the gas-phase reaction Ge(NEt2)4 + NH3 → Ge(NH2)(NEt2)3 + HNEt2 by ωB97M(2)//PBE0-D3(BJ) (remark: not checked against measurements; the barrier from the reactants' complex may be much higher) -> enthalpy of activation, ΔH‡, at T = 298 K for a single step, with separated reactants as the zero of enthalpy 145.2 kJ/mol